Calculated properties

1. K2ICl in P4/mmm: r²SCAN energy of mixing from KI and KCl in the Fm-3m structure 56.01 meV/atom